Simulation summary

## decomposition of surface-bound Al(CH<sub>3</sub>)<sub>3</sub>Cl to surface-bound Al(CH<sub>3</sub>)<sub>3</sub> and chlorine adatom on Ru(0001)
harmonic transition-state theory on RPBE//rev-vdW-DF2 results
remark: a bond is so stretched that an adsorbate may be little more than its pieces; only an estimate, as no saddle converged
log10 k<sub>f</sub>(200 °C) in s⁻¹: 9.9
log10 k<sub>f</sub>(300 °C) in s⁻¹: 10.4
log10 k<sub>f</sub>(400 °C) in s⁻¹: 10.8

## CHCHCHC* + O* → CCHCHC* + OH* on Rh(100)
harmonic transition-state theory on rev-vdW-DF2 results
remark: this method missed its lab check on barriers
lg(k<sub>f</sub>/s⁻¹) at 200 °C, site-normalised, unit coverages: 4.7
lg(k<sub>f</sub>/s⁻¹) at 300 °C, site-normalised, unit coverages: 6.1
lg(k<sub>f</sub>/s⁻¹) at 400 °C, site-normalised, unit coverages: 7.1
log10 of the backward rate constant in site⁻¹ s⁻¹ at 300 °C and unit coverages: 2.4

## Ir(CH<sub>3</sub>C(O)CHC(CH<sub>2</sub>)O)(CO)<sub>2</sub>(ads) → Ir(CO)<sub>2</sub>(ads) + CH<sub>3</sub>C(O)CHC(CH<sub>2</sub>)O(ads) on Ir(100)
harmonic transition-state theory on RPBE//rev-vdW-DF2 results
remark: no saddle was found on the path
log10 k<sub>f</sub>(200 °C) in s⁻¹: 8.8
log10 k<sub>f</sub>(300 °C) in s⁻¹: 9.7
log10 k<sub>f</sub>(400 °C) in s⁻¹: 10.4
log10 of the backward rate constant in site⁻¹ s⁻¹ at 300 °C and unit coverages: 8.3

## SiH<sub>3</sub>Cl* → SiH<sub>2</sub>Cl* + H* on the Si-terminated tetragonal MoSi<sub>2</sub>(112) surface with 2.4 (CH<sub>3</sub>)<sub>3</sub>CN/nm² preadsorbed, slab area 1.65 × 10⁻¹⁴ cm² per cell
harmonic transition-state theory on r2SCAN+rVV10//rev-vdW-DF2 results
remark: the same calculation in rev-vdW-DF2 missed its lab check on clean surfaces' barriers
log10 k<sub>f</sub>(200 °C) in s⁻¹: 5.4
log10 k<sub>f</sub>(300 °C) in s⁻¹: 6.3
log10 k<sub>f</sub>(400 °C) in s⁻¹: 6.9
log10 of the backward rate constant in site⁻¹ s⁻¹ at 300 °C and unit coverages: -1.1
log₁₀ of the reaction probability per gas-surface collision at 300 °C, without blocking by the layer: -6.1

## NH<sub>3</sub>* → NH<sub>2</sub>* + H* on Mo(321) already carrying 9.0 × 10¹⁴ CO/cm², slab area 1.11 × 10⁻¹⁴ cm² per cell
harmonic transition-state theory on RPBE//rev-vdW-DF2 results
remark: the layer has a lower arrangement that the search missed; the search may have missed a lower arrangement of the layer
log10 k<sub>f</sub>(200 °C) in s⁻¹: -0.1
log10 k<sub>f</sub>(300 °C) in s⁻¹: 2.1
log10 k<sub>f</sub>(400 °C) in s⁻¹: 3.6

## reaction MoCp2* → Mo(cyclo[CCHCHCHCH])(Cp)* + H* on Si-terminated Mo3Si(110)
harmonic transition-state theory on r2SCAN+rVV10//rev-vdW-DF2 results
remark: the same calculation in rev-vdW-DF2 missed its lab check on barriers; an adsorbate's ring lies on the surface, and has nearly left its metal
log10 k<sub>f</sub>(200 °C) in s⁻¹: 9.7
log10 k<sub>f</sub>(300 °C) in s⁻¹: 10.4
log10 k<sub>f</sub>(400 °C) in s⁻¹: 10.9

## the reaction Ni(Me-amd)2* + O* → Ni(CH3NC(CH3)NCH2)(Me-amd)* + OH* on Ni(111), Me-amd: N,N'-dimethylacetamidinate
harmonic transition-state theory on optB88-vdW//rev-vdW-DF2 results
remark: the same calculation in rev-vdW-DF2 missed its lab check on barriers; the barrier may be too low, as DFT didn't follow the whole path
lg(k<sub>f</sub>/s⁻¹) at 200 °C, site-normalised, unit coverages: 2.5
lg(k<sub>f</sub>/s⁻¹) at 300 °C, site-normalised, unit coverages: 4.4
lg(k<sub>f</sub>/s⁻¹) at 400 °C, site-normalised, unit coverages: 5.7
log10 of the backward rate constant in site⁻¹ s⁻¹ at 300 °C and unit coverages: 4.2

## reaction Co(EtCp)2* → Co(EtCp)* + (EtCp)* on Co/Si-terminated CoSi2(110)
harmonic transition-state theory on r2SCAN+rVV10//rev-vdW-DF2 results
remark: the same calculation in rev-vdW-DF2 missed its lab check on barriers; DFT didn't follow the whole path
log10 k<sub>f</sub>(200 °C) in s⁻¹: -2.8
log10 k<sub>f</sub>(300 °C) in s⁻¹: -0.1
log10 k<sub>f</sub>(400 °C) in s⁻¹: 1.9
log10 of the backward rate constant in site⁻¹ s⁻¹ at 300 °C and unit coverages: -16.6
log10 of the fraction of gas-phase collisions with the surface that lead to reaction at 300 °C: -4.7

## surface reaction CNH* → CN* + H* over IrSi(011), Si-terminated, axes b < a < c, with a preadsorbed Si density of 15.3 per nm², slab area 1.57 × 10⁻¹⁴ cm² per cell
harmonic transition-state theory on r2SCAN+rVV10//rev-vdW-DF2 results
remark: the same calculation in rev-vdW-DF2 missed its lab check on clean surfaces' barriers; the surface itself rearranges; an adsorbed state may be short-lived; the barrier may be far too high, as the path may not begin at the reactant's lowest pose; the layer is metastable
log10 k<sub>f</sub>(200 °C) in s⁻¹: 2.7
log10 k<sub>f</sub>(300 °C) in s⁻¹: 4.7
log10 k<sub>f</sub>(400 °C) in s⁻¹: 6.2

## the reaction Cu(dmap)* → Cu* + dmap* on Al/Cu-terminated θ-CuAl2(101), dmap: 1-dimethylamino-2-propoxide
harmonic transition-state theory on optB88-vdW//rev-vdW-DF2 results
remark: the same calculation in rev-vdW-DF2 missed its lab check on barriers
log10 k<sub>f</sub>(200 °C) in s⁻¹: 9.3
log10 k<sub>f</sub>(300 °C) in s⁻¹: 9.9
log10 k<sub>f</sub>(400 °C) in s⁻¹: 10.3
log10 of the backward rate constant in site⁻¹ s⁻¹ at 300 °C and unit coverages: 8.1

## the reaction Hf(CH3)2Cp2* + H* → Hf(CH3)Cp2* + CH4* on Si-terminated HfSi(210) (axes b < c < a)
harmonic transition-state theory on RPBE//rev-vdW-DF2 results
remark: the saddle is only one stage's, and another may be higher; DFT didn't follow the whole path
lg(k<sub>f</sub>/s⁻¹) at 200 °C, site-normalised, unit coverages: -2.6
lg(k<sub>f</sub>/s⁻¹) at 300 °C, site-normalised, unit coverages: 0.1
lg(k<sub>f</sub>/s⁻¹) at 400 °C, site-normalised, unit coverages: 2.1
log10 of the backward rate constant in site⁻¹ s⁻¹ at 300 °C and unit coverages: -1.5

## the reaction Al(CH3CH(CH2)CH3)3Cl* → Al(CH3CH(CH2)CH3)3* + Cl* on Al-terminated NiAl(100)
harmonic transition-state theory on r2SCAN+rVV10//rev-vdW-DF2 results
remark: the same calculation in rev-vdW-DF2 missed its lab check on barriers; no saddle was found on the path
log10 k<sub>f</sub>(200 °C) in s⁻¹: 7.5
log10 k<sub>f</sub>(300 °C) in s⁻¹: 8.8
log10 k<sub>f</sub>(400 °C) in s⁻¹: 9.7
log10 of the backward rate constant in site⁻¹ s⁻¹ at 300 °C and unit coverages: 5.9

## Ta(CH<sub>3</sub>O)(NH<sub>2</sub>)* → Ta(CH<sub>3</sub>O)* + NH<sub>2</sub>* on the N-terminated ε-TaN(10-11) surface
harmonic transition-state theory on RPBE//rev-vdW-DF2 results
log10 k<sub>f</sub>(200 °C) in s⁻¹: 6.3
log10 k<sub>f</sub>(300 °C) in s⁻¹: 7.5
log10 k<sub>f</sub>(400 °C) in s⁻¹: 8.3
log10 of the backward rate constant in site⁻¹ s⁻¹ at 300 °C and unit coverages: 6.4

## reaction Cu(CF3C(O)CC(CF3)O)(cod)* → Cu(cod)* + CF3C(O)CC(CF3)O* on Al/Cu-terminated η2-CuAl(001) (axes b < c < a), cod: 1,5-cyclooctadiene
harmonic transition-state theory on optB88-vdW//rev-vdW-DF2 results
remark: the same calculation in rev-vdW-DF2 missed its lab check on barriers
log10 k<sub>f</sub>(200 °C) in s⁻¹: 10.2
log10 k<sub>f</sub>(300 °C) in s⁻¹: 10.6
log10 k<sub>f</sub>(400 °C) in s⁻¹: 11.0
log10 of the backward rate constant in site⁻¹ s⁻¹ at 300 °C and unit coverages: 4.5

## CH<sub>3</sub>NC(CH<sub>3</sub>)NCH<sub>2</sub>* + O* → CH<sub>3</sub>NC(CH<sub>3</sub>)NCH* + OH* on Cu(111)
harmonic transition-state theory on r2SCAN+rVV10//rev-vdW-DF2 results
remark: the same calculation in rev-vdW-DF2 missed its lab check on barriers
lg(k<sub>f</sub>/s⁻¹) at 200 °C, site-normalised, unit coverages: 4.6
lg(k<sub>f</sub>/s⁻¹) at 300 °C, site-normalised, unit coverages: 6.1
lg(k<sub>f</sub>/s⁻¹) at 400 °C, site-normalised, unit coverages: 7.2
log10 of the backward rate constant in site⁻¹ s⁻¹ at 300 °C and unit coverages: 4.7

## NiSi(010) surface step CH<sub>3</sub>CHCH(ad) → CH<sub>2</sub>CHCH(ad) + H(ad) (Ni/Si-terminated, cell edges b < a < c)
harmonic transition-state theory on optB88-vdW//rev-vdW-DF2 results
remark: the same calculation in rev-vdW-DF2 missed its lab check on barriers
log10 k<sub>f</sub>(200 °C) in s⁻¹: 3.3
log10 k<sub>f</sub>(300 °C) in s⁻¹: 4.9
log10 k<sub>f</sub>(400 °C) in s⁻¹: 6.0
log10 of the backward rate constant in site⁻¹ s⁻¹ at 300 °C and unit coverages: 3.8

## the reaction Ru(C2H4)Cl3* → RuCl3* + C2H4* on Al/Ru-terminated RuAl(110)
harmonic transition-state theory on rev-vdW-DF2 results
remark: this method missed its lab check on barriers
log10 k<sub>f</sub>(200 °C) in s⁻¹: 11.5
log10 k<sub>f</sub>(300 °C) in s⁻¹: 11.7
log10 k<sub>f</sub>(400 °C) in s⁻¹: 11.9
log10 of the backward rate constant in site⁻¹ s⁻¹ at 300 °C and unit coverages: 11.9

## cyclo[CH(SiI)CHCHCHCH](ads) → Cp(ads) + SiI(ads) on Si-terminated ZrSi<sub>2</sub>(021), axes c < a < b
harmonic transition-state theory on rev-vdW-DF2 results
remark: this method missed its lab check on barriers
log10 k<sub>f</sub>(200 °C) in s⁻¹: 11.3
log10 k<sub>f</sub>(300 °C) in s⁻¹: 11.8
log10 k<sub>f</sub>(400 °C) in s⁻¹: 12.1
log10 of the backward rate constant in site⁻¹ s⁻¹ at 300 °C and unit coverages: 5.8

## SiCl<sub>2</sub>CH<sub>3</sub>(ads) → CH<sub>3</sub>(ads) + SiCl<sub>2</sub>(ads) on C54-TiSi<sub>2</sub>(131), Si/Ti-terminated, Miller indices referred to axes a < b < c
harmonic transition-state theory on rev-vdW-DF2 results
remark: this method missed its lab check on barriers
log10 k<sub>f</sub>(200 °C) in s⁻¹: -5.5
log10 k<sub>f</sub>(300 °C) in s⁻¹: -2.3
log10 k<sub>f</sub>(400 °C) in s⁻¹: -0.1
log10 of the backward rate constant in site⁻¹ s⁻¹ at 300 °C and unit coverages: -2.3

## CoH(PF<sub>3</sub>)<sub>4</sub>(ad) → Co(PF<sub>3</sub>)<sub>4</sub>(ad) + H(ad) on Co/Si-terminated CoSi(100) precovered with 14.1 × 10¹⁴ Si atoms/cm², slab area 1.56 × 10⁻¹⁴ cm² per cell
harmonic transition-state theory on r2SCAN+rVV10//rev-vdW-DF2 results
remark: the same calculation in rev-vdW-DF2 missed its lab check on clean surfaces' barriers; the surface itself rearranges; the slab's lower magnetic state isn't used; may be too fast, as any rise to the separated fragments isn't counted
log10 k<sub>f</sub>(200 °C) in s⁻¹: 10.3
log10 k<sub>f</sub>(300 °C) in s⁻¹: 10.8
log10 k<sub>f</sub>(400 °C) in s⁻¹: 11.2
log10 of the fraction of gas-phase collisions with the surface that lead to reaction at 300 °C: -1.1

## the reaction AlFI* → AlI* + F* on Al-terminated D023-ZrAl3(110)
harmonic transition-state theory on RPBE//rev-vdW-DF2 results
log10 k<sub>f</sub>(200 °C) in s⁻¹: 8.5
log10 k<sub>f</sub>(300 °C) in s⁻¹: 9.3
log10 k<sub>f</sub>(400 °C) in s⁻¹: 9.9
log10 of the backward rate constant in site⁻¹ s⁻¹ at 300 °C and unit coverages: 11.0

## elementary step RhCl(CO)<sub>2</sub>* → RhCl(CO)* + CO* on RhAl(110) (Al/Rh termination) precovered with 3.0 CH<sub>3</sub>CH(CH<sub>2</sub>)CH<sub>3</sub> per nm², slab area 1.01 × 10⁻¹⁴ cm² per cell
harmonic transition-state theory on rev-vdW-DF2 results
remark: this method missed its lab check on clean surfaces' barriers; may be too fast, as any rise to the separated fragments isn't counted
log10 k<sub>f</sub>(200 °C) in s⁻¹: 9.6
log10 k<sub>f</sub>(300 °C) in s⁻¹: 10.3
log10 k<sub>f</sub>(400 °C) in s⁻¹: 10.8
log₁₀ of the reaction probability per gas-surface collision at 300 °C, without blocking by the layer: 0.0

## reaction of adsorbed N,N'-dimethylacetamidinate with adsorbed H<sub>2</sub>O<sub>2</sub> to give adsorbed N,N'-dimethylacetamidine and adsorbed OOH on Co(0001), HMe-amd: N,N'-dimethylacetamidine, Me-amd: N,N'-dimethylacetamidinate
harmonic transition-state theory on optB88-vdW//rev-vdW-DF2 results
remark: the same calculation in rev-vdW-DF2 missed its lab check on barriers; a reactant or product has no intact minimum
lg(k<sub>f</sub>/s⁻¹) at 200 °C, site-normalised, unit coverages: 11.5
lg(k<sub>f</sub>/s⁻¹) at 300 °C, site-normalised, unit coverages: 11.4
lg(k<sub>f</sub>/s⁻¹) at 400 °C, site-normalised, unit coverages: 11.4

## the reaction WO(OH)Cl2* + H* → WOCl2* + H2O* on W(110)
harmonic transition-state theory on optB88-vdW//rev-vdW-DF2 results
remark: the same calculation in rev-vdW-DF2 missed its lab check on barriers; the path's real top is probably higher; only an estimate, as no saddle converged; further bonds break past the saddle
lg(k<sub>f</sub>/s⁻¹) at 200 °C, site-normalised, unit coverages: -1.7
lg(k<sub>f</sub>/s⁻¹) at 300 °C, site-normalised, unit coverages: 0.7
lg(k<sub>f</sub>/s⁻¹) at 400 °C, site-normalised, unit coverages: 2.5
log10 of the backward rate constant in site⁻¹ s⁻¹ at 300 °C and unit coverages: 11.6